Calculated properties

initially bare Cu(110), after adsorbing 1.4 S per nm², 0.72 nm² cell; RPBE//r²SCAN+rVV10 (remark: r2SCAN+rVV10 missed its lab check on level shifts); φ 4.50 eV; ΔWF vs. unmodified surface 0.20 eV
Ti2Rh (I4/mmm), r2SCAN structure; r²SCAN+SOC; ρ₀λ product along a (constant mean free path approximation) 12.9 ×10⁻¹⁶ Ω m²; c-axis ρ₀λ figure of merit in the constant-mean-free-path approximation 22.2 ×10⁻¹⁶ Ω m²; ρλ product (constant mean free path, from the direction-averaged conductivity) 15.0 ×10⁻¹⁶ Ω m²
the gas-phase reaction Si2H6 → 2 SiH3; CCSD(T)//PBE0-D3(BJ) (remark: not checked against measurements); enthalpy of reaction at 298 K 317.1 kJ mol⁻¹
one Mo atom on free-standing pristine monolayer 1H-WSe₂, at 6% biaxial tension, at the transition state for passing through; r²SCAN+rVV10; atom–sheet distance, measured from the sheet's mid-plane 2.72 angstrom; Bader charge on the Mo atom 0.71 e; Hirshfeld magnetic moment of Mo 3.31 μ_B; total spin moment of the cell 4 μ_B; nearest-neighbor Mo–Se distance 2.45 angstrom; nearest-neighbor Mo–W distance 2.76 angstrom
aqueous acid attack by H₃O⁺ on cluster-modeled SiO₂ (Si(OH)₂F-OSiH₃) with hydrolytic Si-O bond rupture, 3 further explicit waters, etchant at 1 mol/L, associative path; ωB97M-V/SMD//B3LYP-D4 (remark: this method missed its lab check; in ωB97M-V/SMD it lies below a neighboring minimum, so is no barrier from that side; probably too high, as the hydronium must stay beside the bond); free energy of the Si–O bond-forming transition state TS1 relative to the isolated reactants at 25 °C 58.6 kJ mol⁻¹
vacuum-separated ZrO₂ (100) slab containing 6 cation layers and constructed from the monoclinic structure (space group P21/c), with 2 × (O replaced by NH) on each face per 28 Å² cell; HSE06 on r²SCAN+rVV10 geometries (remark: not checked against measurements; sensitive to the arrangement of H; the k-mesh can miss a band edge); two-surface average ionization energy (IE) 6.37 eV; depth of the conduction band minimum below the vacuum level, averaged over both faces 1.59 eV; calculated band gap Eg (counting any surface states) 4.78 eV
Sc-doped rocksalt GaN with 41.7% of the cation sites substituted, stress-free, one quasi-random Ga28Sc20N48 cell; DFT-LDA (remark: the same calculation in r2SCAN+rVV10 missed its lab check); relative energy with respect to the wurtzite phase 160.5 meV per formula unit
hexagonal Al₃Zr₄ (P6/mmm, #191), missing Zr atom (VZr); GGA-PBEsol (remark: the same calculation in r2SCAN missed its lab check on diffusion in compounds; a lower path may exist); in-plane migration energy Em (⊥ c) 2.80 eV; Q⊥c (formation plus migration), stoichiometric crystal at 300 °C 5.05 eV; activation energy for basal migration, measured from the lowest-lying metastable configuration on the path 1.37 eV
Al/Sc-terminated L12 Al3Sc(110) with a flat, clean surface, primitive surface cell; LAK + Boltzmann transport (remark: the same calculation in r2SCAN missed its lab check on pure metals); degree of diffuse electron scattering, 1 - p (0 when purely specular) 0.158; resistivity increase due to surface scattering times film thickness, per surface, for thick films, averaged over the direction of current flow 3.92 μΩ cm nm; resistivity size-effect coefficient per surface, Δρ × t, thick-film limit, transport along [001] 3.93 μΩ cm nm; resistivity size-effect coefficient per surface, Δρ × t, thick-film limit, transport along [11̄0] 3.90 μΩ cm nm; drift-momentum loss fraction 1 − p on electron scattering, as calculated before relaxation (specular = 0) 0.176; excess resistivity × film thickness per surface, thick-film limit, assuming completely diffuse surface scattering 24.77 μΩ cm nm
gas-phase dissociation SiI(NMe2)3⁺ → Si(NMe2)3⁺ + I; ωB97M-V//ωB97X-D3(BJ) (remark: not checked against measurements); dissociation energy (T = 0 K) 0.71 eV
reaction SiClOC(CH3)(CHC(CH3)(O))* → acac* + SiCl* on Sc/Si-terminated ScSi(010) (axes c < a < b), acac: acetylacetonate; harmonic transition-state theory on optB88-vdW//rev-vdW-DF2 (remark: the same calculation in rev-vdW-DF2 missed its lab check on barriers; the program warned about an electronic state; a bond is so stretched that an adsorbate may be little more than its pieces; the path may rise further; only an estimate, as no saddle converged; further bonds break past the saddle); log10 of the reverse rate constant in s⁻¹ at 300 °C, per site at unit coverages 6.5
CuAu-type GaInAs₂, H interstitial paired with a missing In atom (Hᵢ–v_{In}), an ordered alloy, in its lowest form at each charge; HSE (remark: not checked against measurements); change in defect formation energy at -1.5% volumetric strain under hydrostatic deformation, charge state 0 -145 meV; change in defect formation energy at +1.5% volumetric strain under hydrostatic deformation, charge state 0 122 meV; change in defect formation energy at -2% biaxial strain in the (001) plane for charge state 0 -523 meV; strain-induced shift in formation energy for the lowest-energy defect orientation, uniaxial stress along tetragonal [100], -1% strain, q = 0 -212 meV; strain-induced shift in formation energy for the lowest-energy defect orientation, uniaxial stress along tetragonal [100], +1% strain, q = 0 19 meV
amorphous HfO2 with 6.7 OH per nm², reaction O-H* + Hf(NEtMe)4 → O-Hf(NEtMe)3* + HNEtMe (Hf(NEtMe)4 = tetrakis(ethylmethylamido)hafnium) at a full inhibitor layer of butylphosphonic acid (bound by BuPO3H2 + OH* → PC4H10O3* + H2O; 3.3 per nm²), less one molecule per cell,, 1.19 nm² cell, gas at 10 Pa; transition-state theory on HSE06-D3(BJ)//r²SCAN+rVV10 (remark: not checked against measurements; one patch of a glass that a learned potential made; with estimated vibrations); log10 of the net rate per site in s⁻¹ at 150 °C, for this reaction in the absence of competing ones 2.2; log10 of the net rate per site in s⁻¹ at 250 °C, for this reaction in the absence of competing ones 0.9; log10 of the net rate per site in s⁻¹ at 350 °C, for this reaction in the absence of competing ones -0.4
the gas-phase abstraction SiF4 + CH3 → SiF3 + CH3F; ωB97X-D3(BJ); entropy of activation at 298 K with respect to the free reactants (doublet channel, 1 bar standard state) -109.6 J/(mol K); ZPE correction to the doublet barrier height measured from the isolated reactants 10.9 kJ mol⁻¹
HfN (Fm-3m), F trapped at a vacancy of N, F next to 6 Hf; r²SCAN+rVV10 on rescaled r²SCAN geometries (remark: not checked against measurements); ZPE-uncorrected E_bind(F_i–vacancy) with attraction taken as positive 2.14 eV; F–vacancy binding energy (relative to interstitial F, positive for attraction, with r2SCAN ZPE correction) 2.22 eV
the Al adatom on Al/Ru-terminated CsCl-type RuAl(110), ideal cut; GGA-PBEsol (remark: not checked against measurements; uses lower magnetic states in which it wasn't relaxed); effective energy of formation at 300 °C with respect to the bulk stoichiometric crystal 0.33 eV
aqueous cleavage of the Sn-O bond of Sn(CH3)(OH)2-OSn(OH)2CH3 (a cluster model of a tin-oxo resist) by acid hydrolysis with H3O⁺, 3 further explicit waters, etchant at 1 mol/L, hydrolysis; PBE0-D3(BJ)/SMD//B3LYP-D4 (remark: this method missed its lab check; rough, as its top isn't a saddle; the metal has fewer neighbors than in many solids, so may react far more easily than its film; the metal may hold too few waters; ωB97M-V's barriers on metals are below measured ones; forms with a further bridge, which can be much lower, were left out); Δ‡G at 25 °C (greatest increase from the reactants or any preceding local minimum) 14.7 kJ mol⁻¹; log10 of the Eyring rate constant per bond (s⁻¹) at 25 °C and 1 M etchant 10.2
adsorbate-free Ru(0001) surface, ordered monolayer of the thiol C12H23F3S (R-SH → RS* + ½ H2, R = 12,12,12-trifluorododecyl), 3.17 molecules per nm², 1 per cell; BEEF-vdW on rev-vdW-DF2 geometries (remark: this kind of calculation missed its lab check; such changes were mostly too negative); Φ_coated − Φ_uncoated -0.11 eV
N vacancy close to the Si₃N₄/Al₀.₂₅Ga₀.₇₅N interface for the two polar orientations of Al₀.₂₅Ga₀.₇₅N, 5.3 Å into the amorphous Si3N4 from interface 2, the N face, (000-1), of Al0.25Ga0.75N against Si3N4, at a site bonded to 3 Si; TASK (remark: one site in one model; includes a wider rearrangement of the stack; the same calculation in HSE06 missed its lab check); +1/-1 trap level above the Al₀.₂₅Ga₀.₇₅N valence band edge 3.29 eV
a-InGaZnO (In:Ga:Zn = 3:2:1), Ga atom (bonded to 4 O; 2.64 Å from the defect) at interstitial H (charge -1; as a hydroxyl; nearest metals Zn at 2.3 Å, In at 2.5 Å, Ga at 2.6 Å, In at 2.8 Å and In at 3.4 Å); HSE06 on r²SCAN geometries (remark: such values missed their lab check; a learned potential made the glass; it may ionize in a larger cell; metals trap two of the electrons, and in HSE06 such forms are almost never as stable as charge +1); ⁷¹Ga quadrupole coupling C_Q (eQV_zz/h) 8.7 MHz
Cl⁻ + MoClBr₃⁺ ion-pair channel of gas-phase MoCl₂Br₃ under electron impact; PBE0-D3(BJ)//ωB97X-D3(BJ) (remark: not checked against measurements); thermochemical onset at 0 K 6.81 eV
gaseous GaMePh, name: methyl(phenyl)gallium; B2GP-PLYP-D3(BJ)//ωB97X-D3(BJ) (remark: not checked against measurements); ionisation energy (vertical) 6.91 eV; first adiabatic ionization energy 5.77 eV; EA_vert 0.76 eV; electron affinity E(optimized neutral) − E(optimized anion) 1.22 eV; vertical detachment energy of the anion 1.59 eV
low-density a-InGaZnO₄ model with ρ = 5.24 g·cm⁻³, In atom (bonded to 5 O at 2.07 to 2.35 Å), defect-free, quenched sample 3; HSE06 on r²SCAN geometries (remark: such values missed their lab check, which had only other elements; a learned potential made the glass); C_Q(¹¹⁵In) -227 MHz
anatase-phase TiO₂ in which hafnium replaces 1 of the titanium atoms in 8 formula units, (001) film at 0% biaxial strain, space group P-42m; HSE06 on r²SCAN+rVV10 geometries (remark: not checked against measurements); calculated band gap Eg 3.69 eV